Simulation summary

Ti4Mn3Fe3Ni2 (P-6m2) was studied in DFT-r2SCAN, where its bulk modulus equals 121 GPa.
Within r2SCAN+D4, antimony (P-3m1) is found to have a density of 5.80 g/cm³ and a states at Fermi level of 0.166 per eV per atom. In the lab, Sb (grey, R-3m) shows a density of 6.68 g/cm³ (293 K).